hafnium titanium silicide (Hf2TiSi2) (P4/mbm, tetragonal), (201) surface plane / r2SCAN / surface energy: 2.08 J/m²
GeS2 (I-43m), (111) surface / r2SCAN+rVV10 / surface energy: 0.40 J/m²
LaSn2Se2I3 (Cmcm, orthorhombic), (041) surface plane / r2SCAN / surface energy: 0.07 J/m²
Al3RhO6 (R3), (2-1-13) surface / r2SCAN (remark: may be polar) / surface energy: 2.11 J/m²
Zn3BeSe4 (P-43m), (211) surface / r2SCAN / surface energy: 0.66 J/m²
Pt2ZrAl intermetallic (P6_3/mmc, hexagonal), (0001) surface plane / r2SCAN / surface energy: 2.02 J/m²
barium gallium niobium oxide (Ba2GaNbO6) (P-3m1, trigonal), (10-11) surface plane / r2SCAN / surface energy: 1.06 J/m²
BeGeSi29N40 (Pm), (10-1) surface / r2SCAN (remark: may be polar) / surface energy: 2.57 J/m²
Ru5ZnAl7 intermetallic (P-1, triclinic), (310) surface plane / r2SCAN / surface energy: 1.91 J/m²
hafnium fluoride (HfF4) (R3m, rhombohedral), (11-20) surface plane / r2SCAN+rVV10 / surface energy: 0.56 J/m²
V2SiC (P6_3/mmc, hexagonal), (10-11) surface plane / r2SCAN / surface energy: 2.31 J/m²
NaWO3 (P4/mbm), (210) surface / r2SCAN / surface energy: 1.20 J/m²
TiTc (Pm-3m), (310) surface / r2SCAN / surface energy: 2.82 J/m²
Tl5Cu4Sc10S20 (Cmcm), (110) surface / r2SCAN+rVV10 / surface energy: 0.68 J/m²
Zr2S (Pnma), (100) surface / r2SCAN+rVV10 / surface energy: 1.56 J/m²
Li3Ni2 intermetallic (R-3m, rhombohedral), (10-11) surface plane / PBEsol / surface energy: 0.86 J/m²